DFT results

compound, system, method, remark, "C 1s BE (vs. E_vac of the adsorbate-free surface, one-point calibration to experiment) [eV]"
α-quartz SiO2(0001) with a geminal silanol density of 9.7 nm⁻², "C atom (in CH2O; bonded to 2 H and O, and to O of the surface) of reacted HCHO (turned into CH3O2 (with OH from the slab, on Si)), surface concentration Γ = 0.70 nm⁻²", HSE06 ΔSCF on r2SCAN+rVV10 geometries, "its lab check passed, but had no case like this; other products may be lower", 293.93